| formula | theory | remark | result |
|---|---|---|---|
| single magnesium adatom at a close-packed step of Ni(100) | RPBE | the same calculation in r2SCAN+rVV10 missed its lab check on barriers | terrace hopping barrier, upper terrace 0.327 eV; step-edge diffusion barrier (hopping along the step's foot) 0.195 eV; Ea for step descent by hopping (initial state at the upper step edge) 0.601 eV; EES (hopping), descent saddle relative to terrace saddle 0.331 eV; interlayer diffusion barrier by the exchange (push-out) mechanism, from the upper step edge 0.907 eV; Ehrlich–Schwoebel barrier for exchange (step-descent saddle energy minus terrace saddle energy) 0.638 eV |
| a single Bi adatom at an A step (with a square microfacet) of Ru(0001) | PBEsol | the same calculation in r2SCAN+rVV10 missed its lab check on barriers | terrace hopping barrier, upper terrace 0.140 eV; step-edge diffusion barrier (hopping along the step's foot) 0.475 eV; Ea for step descent by hopping (initial state at the upper step edge) 0.443 eV; EES (hopping), descent saddle relative to terrace saddle 0.401 eV |